First-principles data

K3BP2 in C2/c was studied in r2SCAN+rVV10, where its frequency of the highest phonon mode equals 1179 cm-1, its maximum ω$_{LO}$(Γ) equals 1179 cm-1, its average phonon frequency equals 220 cm-1, its first-moment Debye temperature equals 423 K, its maximum phonon gap equals 624 cm-1 and its ZPE equals 41.0 meV/atom.
Within r2SCAN and r2SCAN+rVV10, YPSe3S in P-1 is found to have a frequency of the highest polar LO mode of 533 cm-1.